DFT results

At the HSE06+D3 level, Al2 Mg3 Se6 (space group R-3m) (temperature: 300, grain: 20) shows a mean lattice thermal conductivity with one isotope of each element at 300 K by the Boltzmann equation in HSE06 of 6.31 W/(m K), a share of the heat-carrying phonons' scattering that is by four-phonon collisions at 300 K by the Boltzmann equation in HSE06 of 9.1 % and a free path beyond which half of the heat is carried at 300 K by the Boltzmann equation in HSE06 of 29.9 nm.
According to HSE06+D3, Al1 Si1 Te1 (space group R-3m) has a mean lattice thermal conductivity with one isotope of each element at 300 K by the Boltzmann equation in HSE06 of 24.63 W/(m K).
According to HSE06+D3, Dy1 P1 Se4 (space group P-1) has a mean lattice thermal conductivity with one isotope of each element at 300 K by the Boltzmann equation in HSE06 of 1.67 W/(m K).
According to DFT-HSE06, Ga2 O5 Si1 (space group Pnnm) (temperature: 300) has a mean lattice thermal conductivity with one isotope of each element at 300 K by the Boltzmann equation in HSE06 of 3.55 W/(m K), a share of the heat-carrying phonons' scattering that is by four-phonon collisions at 300 K by the Boltzmann equation in HSE06 of 15.0 % and a free path beyond which half of the heat is carried at 300 K by the Boltzmann equation in HSE06 of 19.9 nm.
At the HSE06+D3 level, Bi2 Sn3 Te6 (space group R-3m) (remark: k-mesh untested) shows a mean lattice thermal conductivity with one isotope of each element at 300 K by the Boltzmann equation in HSE06 of 1.82 W/(m K).